* C₁₁H₇Br₂N₅O₆ in P1̄, no. 2: r2SCAN+rVV10 electron effective mass along a direction 22° from [111̄] 4.5 mₑ, electron effective mass along a direction 6° from [11̄1] 11 mₑ
* NiRh4Cu in P4/mmm: DFT (r2SCAN) optical absorption per unit volume of a small spherical particle in water between 400 and 700 nm 8.8 μm²/μm³, optical absorption per unit volume of a small spherical particle in water between 700 and 1350 nm 2.1 μm²/μm³
* Ga₆Pu in P4/nbm, no. 125: DFT (r2SCAN) dNN(Ga–Ga) 2.43 Å, nearest-neighbour bond length d(Pu–Ga) 3.17 Å
* YAlB4 in Pbam: DFT (r2SCAN) absorptive part of the interband relative permittivity at 0.5 eV 85, absorptive part of the interband relative permittivity at 0.75 eV 42, absorptive part of the interband relative permittivity at 1 eV 25, absorptive part of the interband relative permittivity at 1.25 eV 16, absorptive part of the interband relative permittivity at 1.5 eV 14, absorptive part of the interband relative permittivity at 2 eV 9.6
* plutonium monosulfide in R3̄m, no. 166: DFT (r2SCAN) free-carrier plasma frequency 0.78 eV, rms Fermi velocity ⟨v_F²⟩^(1/2) 1.16 ×10⁵ m/s, figure of merit ρ0λ 114 ×10⁻¹⁶ Ω m², smallest principal plasma frequency 0.43 eV, maximum plasma frequency 0.91 eV, ρλ product along the best axis 89.9 ×10⁻¹⁶ Ω m²
* Rh₄CaSb₁₂ in Im3̄, no. 204: DFT (r2SCAN) ε′(633 nm) 18, ε″(633 nm) 28
* Zn₂Ru₂LaB in P4/mmm, no. 123: DFT (r2SCAN) mean La Bader volume 21.5 Å^3, mean Ru Bader volume 17.9 Å^3, mean Zn Bader volume 15.8 Å^3, mean B Bader volume 9.2 Å^3
* Sc2Mg2Ag2AuZn in P-4m2: DFT (r2SCAN) electron occupation of the 3d subshell per zinc atom 10, centre of gravity of the occupied Zn 3d states with respect to the Fermi energy -7.34 eV
* AlPd₅ in Pnma, no. 62: DFT (r2SCAN) EFG tensor eigenvalue Vzz for Al 1.06 ×10²¹ V/m², aluminum electric field gradient (EFG) asymmetry parameter 0.08, magnitude of CQ(Al) 3.76 MHz, highest-frequency Al NQR line 1.13 MHz
* ErTlF₄ in Cmcm, no. 63: DFT (r2SCAN) mean Tl Bader volume 31.8 Å^3, mean Er Bader volume 12.6 Å^3, mean F Bader volume 17.2 Å^3
* NbFe₂Ba₃O₉ in P3̄m1, no. 164: r2SCAN+U (remark: metallic, and in good metals electrons carry most of the heat) ratio of bulk to shear moduli (K/G) 1.87, vl 6.49 km/s, shear wave velocity 3.62 km/s, mean sound velocity vm 4.03 km/s, Debye temp. 510 K, minimum lattice thermal conductivity 1.4 W/mK
* Mg₂Na₃SbSe₆ in C2/m, no. 12: DFT (r2SCAN) enthalpy of formation -1.07 eV per atom